DFT results

According to r2SCAN on HSE06 geometries, Tc on In's site in bixbyite In2O3 (space group Ia-3) (charge +1, spin 3/2, on the In site with 6 O at a mean 2.18 Å, about S6 symmetry, nucleus: Tc with 6 O at 2.04 Å, part of the defect and with the most spin) has a ∫(ρ↑ − ρ↓) dV over the atom's Voronoi cell of 2.408 electrons.

According to r²SCAN, V on Ru's site in amorphous Ru37Ta37N26 (mean over sites) (remark: not checked against measurements; a learned potential made the glass; only 1 site gave a value; sites were chosen for an easy hop of the host's atom) has an energy gained on bringing a Ru vacancy from far away to a neighbouring site of 0.49 eV and a difference in vacancy-mediated diffusion activation energy from Ru self-diffusion, taken as barrier difference less vacancy binding energy of -1.04 eV.